Computed values

Formula & Space group & System & Functional & Remark & Result \\
\hline
GeAsSe & Pnna & interstitial Cu, in the growth that favours it most, with chemical potentials relative to the elements of -0.12 eV for Cu & r2SCAN+rVV10 with HSE06 band edges & a lower state may be missing; not checked against measurements & ΔE$_{f}$(q = +1) with the Fermi energy at the VBM -0.57 eV; ΔE$_{f}$(q = 0) with the Fermi energy at the VBM 1.35 eV; E$_{form}$ (E$_{F}$ at midgap) 0.56 eV \\
unsaturated bond on a Si atom bonded to three N atoms, close to the interface of Si$_{3}$N$_{4}$ on the polar faces of GaN & - & 1.0 Å into the amorphous Si3N4 from interface 2, the N face, (000-1), of GaN against Si3N4, total charge 0, reaction: Si• + H2 → Si-H + H & r2SCAN & one path at one site in one model; not checked against measurements & barrier for the forward reaction 0.56 eV \\
amorphous In-Ga-Zn oxide (In:Ga:Zn = 1:3:2) & - & Ga atom (with a share of the trapped electrons; neighbours O at 1.84, 1.85 and 1.87 Å; nearest metal In at 2.70 Å; 1.59 Å from the defect) at an O vacancy (charge 0; the missing O was bonded to 2 In and 1 Ga; nearest metals Ga at 1.6 Å, In at 1.7 Å, In at 2.2 Å, Zn at 2.7 Å and Ga at 2.7 Å) & r2SCAN & a learned potential made the glass & n$_{s}$(defect) − n$_{s}$(no defect) within the same atom's sphere 0.08 \\
gas-phase reaction Zr(NMe2)3(OtBu) → Zr(NMe2)2(OtBu) + NMe2 & - & - & r2SCAN-D4//PBE0-D3(BJ) & not checked against measurements & bond dissociation enthalpy at 298 K 340.5 kJ/mol \\
gas-phase reaction Zr(NEtMe)4 → ZrH(NEtMe)3 + MeN=CHMe & - & - & ωB97M-V//PBE0-D3(BJ) & not checked against measurements; the saddle lies below the separated products & single-step enthalpy barrier at 298 K 151.3 kJ/mol; single-step barrier height in Gibbs free energy at 298 K and 1 bar 156 kJ/mol; single-step barrier height in Gibbs free energy at 500 K and 1 bar 158 kJ/mol; single-step barrier height in Gibbs free energy at 700 K and 1 bar 160 kJ/mol \\
amorphous InGaZnO_x (In/Ga/Zn molar ratio 2/1/1) & - & O atom (bonded to 3 In and 1 Zn at 2.00 to 2.40 Å), pristine structure from quench run 1 & HSE06 on r2SCAN geometries & such values missed their lab check; a learned potential made the glass & nuclear quadrupole coupling constant C_Q of ¹⁷O 4.02 MHz \\
gas-phase dissociation Rh(iPr-amd)(CO)2 → Rh(CO)2 + iPr-amd & - & iPr-amd: N,N'-diisopropylacetamidinato & PBE0-D3(BJ)//ωB97X-D3(BJ) & not checked against measurements & bond dissociation energy at 0 K 3.89 eV \\
gas-phase reaction Mo(iPr-amd)3 + H2 → MoH(iPr-amd)2 + HiPr-amd & - & iPr-amd: N,N'-diisopropylacetamidinato & transition-state theory on r2SCAN-D4//PBE0-D3(BJ) & not checked against measurements; the saddle lies below the separated products; oxidative addition wasn't searched & log10 of the pseudo-first-order rate constant in s⁻¹ at 100 Pa of co-reactant and 200 °C -7.6; log10 of the pseudo-first-order rate constant in s⁻¹ at 100 Pa of co-reactant and 300 °C -5.6; log10 of the pseudo-first-order rate constant in s⁻¹ at 100 Pa of co-reactant and 400 °C -4.2 \\